Calculated properties

When a C atom (in a molecule with no bond to the surface; bonded to 2 O and C) of intact adsorbed EtCOOH on OH-terminated amorphous SiO2 (4.1 OH nm⁻²) (coverage 0.69 per nm²) is calculated with HSE06 ΔSCF on r²SCAN+rVV10 geometries (remark: its lab check passed, but had no case like this; one small patch, and a learned potential made the glass; the surface is metastable, as it has a lower form), the C 1s XPS peak position on a binding-energy scale zeroed at the adsorbate-free surface's vacuum level and calibrated with one measured line is 294.81 eV.